ordered LiInSe1.5S0.5 [#5] by HSE => calculated direct band gap 2.71 eV, calculated band gap with SOC 2.64 eV
Cd3AsI2Cl [#6] by HSE => calculated direct band gap 1.72 eV, calculated band gap with SOC 1.68 eV, calculated min. direct gap (incl. SOC) 1.68 eV
C6H4Br2 [P21/c] by HSE => calculated direct band gap 4.93 eV, calculated band gap with SOC 4.76 eV
CuAsO4 [#12] by HSE => calculated direct band gap 2.57 eV, calculated band gap with SOC 2.15 eV
CaLaMnRuO6 [#7] by HSE => calculated direct band gap 0.84 eV
Ba2OF2 [#72] by HSE => calculated direct band gap 4.83 eV, calculated band gap with SOC 4.83 eV
SeS2 [#1] by HSE => calculated direct band gap 2.19 eV, calculated band gap with SOC 2.08 eV
Rb2NpTa3O12 [#166] by HSE => calculated direct band gap 2.52 eV, calculated band gap with SOC 2.24 eV, calculated min. direct gap (incl. SOC) 2.26 eV
Sr3Cu2Zn2As4 [P-3m1] by HSE => calculated direct band gap 0.51 eV, calculated band gap with SOC 0.45 eV, calculated min. direct gap (incl. SOC) 0.45 eV
alunite (KAl3(SO4)2(OH)6) by HSE => calculated direct band gap 8.26 eV, calculated band gap with SOC 7.77 eV
BaSrMgAsP [Cmc21] by HSE => calculated direct band gap 1.72 eV, calculated band gap with SOC 1.59 eV
Mg2NiBr6 [#12] by HSE => calculated direct band gap 3.71 eV